Simulation summary

We ran HISS on a Sr atom occupying a Hf lattice site (Sr_Hf) in monoclinic HfO₂ (total magnetic moment 2 μB for q = +2 and 1 μB for q = +1, metastable configuration at q = +1) and found that its mass-weighted lattice relaxation ΔQ between the +2 and +1 charge states is 3.12 amu^½ Å and its maximum ionic displacement between the +2 and +1 charge states is 0.26 Å.